Simulation summary

Ni2AuZn (P4/mmm); HSE06 (remark: doubtful: the cell isn't fully relaxed); density of states within about 0.2 eV of the Fermi level: 0.387 states/eV per atom; spin polarisation near the Fermi level: -38.14 %; largest spin moment on one atom: 0.593 μB
tetragonal perovskite potassium metaniobate, +2% (110) biaxial strain; HSE06+BSE; binding energy of the lowest direct exciton: 0.500 eV; energy of the lowest bright exciton: 3.220 eV; refractive index at 589 nm with excitons: 2.370; vs lab value: unstrained KNbO3 (Amm2): refractive index = 2.33 (at 633 nm)